Computed values

IrAl (Pm-3m, no. 221), unsupported 0.78-nm-thick nanosheet with (111) faces, made, 9-layer slab, Al-terminated on both sides by RPBE on rescaled r2SCAN geometries (remark: this method missed its lab check on elements' work functions) → workfunction ϕ 4.55 eV